Crystal  Space group  System  Theory  Remark  Result
ruthenium monoaluminide (RuAl)  Pm$\bar{3}$m  fully relaxed (112)[$\bar{1}$$\bar{1}$1] shear deformation  r²SCAN  past the first instability in r2SCAN  distance between the Ru-Ru neighbours that the load stretches most (at 24.5% shear strain) 3.417 Å; distance between the Ru-Ru neighbours that the load stretches most (at 25.4% shear strain) 3.435 Å; distance between the Ru-Ru neighbours that the load stretches most (at 26.2% shear strain) 3.454 Å; distance between the Ru-Ru neighbours that the load stretches most (at 28% shear strain) 3.493 Å
elemental ruthenium (Ru)  P6$_{3}$/mmc  under uniaxial tension along [10$\bar{1}$0], all other stress components relaxed  r²SCAN  -  distance between the Ru-Ru neighbours that the load stretches most (at 0% tensile strain) 2.704 Å; distance between the Ru-Ru neighbours that the load stretches most (at 1% tensile strain) 2.723 Å; distance between the Ru-Ru neighbours that the load stretches most (at 2.5% tensile strain) 2.751 Å; distance between the Ru-Ru neighbours that the load stretches most (at 5% tensile strain) 2.799 Å; distance between the Ru-Ru neighbours that the load stretches most (at 7.5% tensile strain) 2.849 Å; distance between the Ru-Ru neighbours that the load stretches most (at 10% tensile strain) 2.899 Å